DFT results

- B2Al8P2Sb7As [Pm]: r2SCAN meta-GGA mixing enthalpy with respect to R3m BAl₄PSb₄ and R3m BAl₄PAs₄ -6.061 meV atom⁻¹
- monoclinic B₂Al₈P₂SbAs₇ [Pm]: GGA-PBEsol mixing enthalpy with respect to R3m BAl₄PSb₄ and R3m BAl₄PAs₄ 26.41 meV atom⁻¹
- BAl4PSb2As2 [Pm]: HSE06 hybrid DFT (remark: doubtful: it includes the strain energy of another functional's geometry) mixing enthalpy with respect to R3m BAl₄PSb₄ and R3m BAl₄PAs₄ 25.08 meV atom⁻¹